Li3Mg5GeSb3 (space group R3m) was studied in r²SCAN, where its average Bader charge of Li equals 0.87 e, its average Bader charge of Mg equals 1.55 e, its average Bader charge of Ge equals -3.05 e and its average Bader charge of Sb equals -2.44 e.